First-principles data

LaPt<sub>2</sub>Al in R-3m, No. 166; mBEEF; calculated band-gap energy 0.00 eV
Ra<sub>2</sub>AuInO<sub>4</sub> in P4/mmm, No. 123, under biaxial strain of +1.5% in the (110) plane; r²SCAN; total energy per atom referenced to zero strain 4.835 meV/atom; average of the two in-plane principal stresses (tension taken as positive) 2.618 GPa
SnPbGe<sub>2</sub> in Pmc2<sub>1</sub>, No. 26; OFR2; electronic density of states near the Fermi level (within about 0.2 eV) 0.075 states/eV per atom
anatase-type SnO2 in I41/amd; LC-ωPBE; calculated smallest direct gap 9.512 eV; vs experiment: SnO2 (P42/mnm): band gap 3.6 eV (bulk)
ordered Ga<sub>0.5</sub>Al<sub>0.5</sub>P<sub>0.25</sub>As<sub>0.75</sub> in Pmm2, No. 25; HSE; calculated band-gap energy 1.99 eV
Ir<sub>3</sub>SnPb<sub>2</sub> in R32, No. 155; HSE12s; electronic density of states near the Fermi level (within about 0.4 eV) 0.333 states/eV per atom; E<sub>mix</sub> (ref. IrSn and IrPb, both P63/mmc) 1.691 meV/atom
In<sub>2</sub>PBi in I-42d, No. 122; PET-MAD-S 1.6+D3(BJ) (machine-learned potential); E<sub>f</sub> -0.16 eV atom⁻¹
ordered ZnSe<sub>0.125</sub>Te<sub>0.875</sub> in P3m1, No. 156, (10-10)-plane biaxial strain: -3%, cell clamped out of plane; Stillinger-Weber (force field) (remark: without LO-TO splitting); highest optical phonon frequency at Γ 321 cm⁻¹
Ca<sub>3</sub>TaN<sub>3</sub> in Cmcm, No. 63; DFT-LDA (remark: doubtful); average high-frequency dielectric constant 11.47; directionally averaged long-wavelength refractive index 3.387
NaAgLiSb in P6<sub>3</sub>mc, No. 186, under biaxial strain of +1% in the (0001) plane; WC; lowest zone-center optical phonon frequency (negative if imaginary) 46.34 cm⁻¹
K2Li4LaAcAs4 in C2/m, +0.5% biaxial strain in the (001) plane; r²SCAN; cell length a 19.18 Å; b 4.514 Å; cell length c 7.777 Å; density 4.174 g/cm3; mean nearest-neighbour distance 2.826 Å; shortest La–neighbor distance in the first coordination shell 3.176 Å
SrGa<sub>2</sub>Si<sub>2</sub> in P-3m1, No. 164; r²SCAN; electronic density of states near the Fermi level (within about 0.2 eV) 0.147 states/eV per atom; Drude ħω_p (c-axis component) 2.075 eV; orientationally averaged ρλ figure of merit 47.20 10⁻¹⁶ Ω m²; basal-plane ρλ 41.28 10⁻¹⁶ Ω m²; (ρλ)_c 66.18 10⁻¹⁶ Ω m²
Au<sub>2</sub>LiZn<sub>4</sub> in R-3m, No. 166; PET-MAD-S 1.6 (machine-learned potential); Hill-averaged shear modulus G<sub>H</sub> 11.89 GPa; Young's modulus E in the Hill approximation 33.60 GPa; second-order elastic constant C<sub>11</sub> 136.9 GPa; second-order elastic constant C<sub>12</sub> 88.46 GPa; second-order elastic constant C<sub>13</sub> 40.69 GPa; second-order elastic constant C<sub>33</sub> 56.34 GPa
ordered Ga<sub>0.2</sub>Al<sub>0.8</sub>As in I-4, No. 82; HSE; calculated band-gap energy 2.11 eV
Na<sub>2</sub>InSbI<sub>5</sub>Br in P1, No. 1; r²SCAN; density 4.146 g/cm3; mean nearest-neighbour distance 3.032 Å; cell length a 7.831 Å; b 7.883 Å; cell length c 8.562 Å; average bond length from I to its 4 closest atoms 3.242 Å
PdNiGe in P4/nmm, No. 129; MS-PBEl; atomic volume 13.3 Å³/atom